{"compound": "gallium(III) nitride (GaN)", "system": "In_Ga–Mn_Ga center, charge 0, spin 2, about Cs symmetry, nucleus: Ga with 4 N at 1.94 Å, 3.26 Å from the atom with the most spin, mean of 2 alike", "method": "HSE", "remark": "the isotropic part lacks core polarization", "principal ⁶⁹Ga hyperfine value (smallest in size) [MHz]": 9.16, "principal ⁶⁹Ga hyperfine value (middle in size) [MHz]": 9.96, "principal ⁶⁹Ga hyperfine value (largest in size) [MHz]": 11.7}